Calculated properties

Formula & Space group & Case & Functional & Remark & Result \\
\hline
pristine ruthenium (0001) substrate & - & Hf atom (in C10H10ClHf; bonded to 10 C and Cl, and to 3 Ru of the surface) of reacted HfCp2Cl2 (split into C10H10ClHf (on Ru) and Cl (on Ru)), coverage = 0.99/nm2 & r2SCAN ΔSCF on r2SCAN+rVV10 geometries & not checked against measurements; other products may be lower; less sure for a transition metal in a compound & core-level Hf 4f7/2 binding-energy shift (relative to Hf bonded to 2 Cl and 10 C in gaseous HfCp2Cl2, after adding the adsorbate-free surface's work function) -1.50 eV; initial-state part of the Hf 4f7/2 shift (relative to Hf bonded to 2 Cl and 10 C in gaseous HfCp2Cl2, after adding the adsorbate-free surface's work function) 0.90 eV; final-state (screening) part of the Hf 4f7/2 shift (relative to Hf bonded to 2 Cl and 10 C in gaseous HfCp2Cl2, after adding the adsorbate-free surface's work function) -2.40 eV \\
trigonal Ta2N & P-31m, #162 & Si atom occupying a N lattice site, most stable of the symmetry-inequivalent sites, chemical-potential limits from the pure elements or the onset of spontaneous vacancies, other compounds neglected & r2SCAN meta-GGA & not checked against measurements & dissolution energy of Si from bulk Si (Ta-rich) 2.07 eV; dissolution energy of Si from bulk Si (N-rich) 5.15 eV \\
cubic Au & Fm-3m, #225 & freestanding [111]-oriented nanowire, 0.56 nm in diameter,, 10-atom repeat unit & PBEsol + non-self-consistent spin-orbit coupling on rescaled r2SCAN geometries & partly reconstructed from the ideal cut & g(E_F), electronic density of states per atom at the Fermi level 0.287 states/(eV atom) \\
monoclinic ZrO2 & - & Al atom occupying a Zr lattice site, N↑ − N↓ equivalent to 1 μB at q = 0 and 0 μB at q = -1 & r2SCAN meta-GGA & the same atoms are lower as another defect; such energies were too low in their lab check & vertical emission energy for radiative electron capture at charge state 0 2.80 eV \\
low-density amorphous InGaZnO4 (5.53 g/cm³) & - & Zn atom (bonded to 4 O at 1.91 to 2.09 Å), pristine, quenched model 8 & HSE06 on r2SCAN geometries & such values missed their lab check; a learned potential made the glass & QCC C_Q for Zn-67 20.7 MHz \\
beta-Si3N4 & P63/m, #176 & Fe atom occupying a Si lattice site, N↑ − N↓ equivalent to 4 μB at q = 0 and 5 μB at q = -1 & HISS & the spin is unsure; may be a broken-symmetry spin state; such barriers missed their lab check, and real ones can be far lower & hole capture barrier from Marcus theory (initial charge state -1) 0.03 eV \\
t-phase ZrO2 (P42/nmc) with 12.5% B (cation-site basis) and 3.12% compensating O vacancies (O-site basis) & - & zero external stress, random alloy modelled by one Zr28B4O62 SQS & r2SCAN+rVV10 & the tetragonal cell is distorted, and is tetragonal only on average & mean atomic charge of B from Bader analysis 2.42 e; mean atomic charge of Zr from Bader analysis 2.68 e; mean atomic charge of O from Bader analysis -1.37 e \\
amorphous SiO2 with 4.1 OH/nm² & - & reaction O-H* + TiCl4 → O-TiCl3* + HCl at a full inhibitor layer of bis(dimethylamino)dimethylsilane (bound by SiMe2(NMe2)2 + H* → SiC4H12N* + C2H7N; 2.1 per nm²), less one molecule per cell,, lateral cell area 1.45 nm², under 10 Pa of gas & transition-state theory on optB88-vdW//r2SCAN+rVV10 & not checked against measurements; a higher saddle may lie on the way; an unconfirmed saddle; one patch of a glass that a learned potential made; the reference layer relaxed to a lower form; the slab has a lower form; with estimated vibrations & log10(net TOF / s⁻¹) at 150 °C, without competing reactions 0.9; log10(net TOF / s⁻¹) at 250 °C, without competing reactions 0.7; log10(net TOF / s⁻¹) at 350 °C, without competing reactions 0.7 \\
a-In–Ga–Zn–O with cation ratio In:Ga:Zn = 2:1:2 & - & O atom (bonded to 1 In and 3 Zn; 3.93 Å from the defect) at interstitial H (charge +1; as a hydroxyl; nearest metals Zn at 2.5 Å, Zn at 2.5 Å, Zn at 2.5 Å, In at 2.6 Å and In at 2.7 Å) & HSE06 on r2SCAN geometries & such values missed their lab check; a learned potential made the glass; the structure isn't a minimum in HSE06 & ¹⁷O QCC (C_Q) -2.90 MHz \\
gas-phase reaction ZrCl3(OtBu) → ZrCl3(OH) + Me2C=CH2 & - & - & CCSD(T)//PBE0-D3(BJ) & not checked against measurements & ΔH_298K for the reaction 87.9 kJ/mol \\
first transition state in the aqueous cleavage of the Ga-As bond of GaCl2(H2O)-AsH2 (a cluster model of GaAs) by acid hydrolysis with H3O⁺ & - & 3 further explicit waters, etchant at 1 mol/L, hydrolysis; at this point: H transfer & B3LYP-D4/C-PCM & - & interatomic distance r(Ga-As) for the bond to the departing group 2.431 Å; magnitude of the imaginary vibrational frequency 958 1/cm \\
a-In–Ga–Zn–O with cation ratio In:Ga:Zn = 5:1:6 & - & H atom (of a hydroxyl; nearest O at 1.018 and 1.52 Å; its O has Zn at 2.03 Å (which has 4 O), In at 2.16 Å (5 O)) at interstitial H (charge -1; as a hydroxyl; nearest metals Zn at 2.3 Å, In at 2.6 Å, In at 2.8 Å, Zn at 2.9 Å and In at 2.9 Å) & r2SCAN meta-GGA & such values missed their lab check, which had only other elements; a learned potential made the glass; it may ionize in a larger cell; metals trap two of the electrons, and in HSE06 such forms are almost never as stable as charge +1 & C_Q (e²qQ/h) of ²H 0.153 MHz; EFG asymmetry parameter η 0.02 \\
Si vacancy on Si-terminated W5Si3-type W5Si3(110) & - & topmost atoms moved to the most favorable positions found, as-cut periodicity retained & DFT (PBEsol) & the same calculation in r2SCAN missed its lab check on pure metals' adatoms & migration barrier along [001] 2.98 eV; total activation energy of diffusion (E_form + E_mig) in the [001] direction, stoichiometric crystal at 300 °C 4.70 eV; diffusion barrier E_m perpendicular to [001] 3.44 eV; E_f + E_m, diffusion ⊥ [001], stoichiometric, 300 °C 5.15 eV \\
gas-phase oxidative addition Rh(EtCp)(CO) + H2 → RhH2(EtCp)(CO) & - & - & PW6B95-D3(BJ)//ωB97X-D3(BJ) & the same calculation in ωB97M-V missed its lab check on transition metals' reaction enthalpies & 298 K reaction enthalpy -138.3 kJ/mol \\
SiMe3F adsorbed on bare CoSi2(111), ending in a Si-Co-Si trilayer & - & coverage 0.91 per nm², intact & r2SCAN+rVV10 & not checked against measurements & binding energy to the surface (negative if bound) -0.37 eV \\
Ni adatom on suspended graphene with a double vacancy in which 4 of the edge carbons are substituted by N & - & in its adsorbed configuration & r2SCAN+rVV10 & - & atoms-in-molecules (AIM) charge on Ni 0.98 e; μ_Ni (Hirshfeld) 0.00 μB; net spin moment 0 μB; shortest Ni–N distance d_min 1.87 Å \\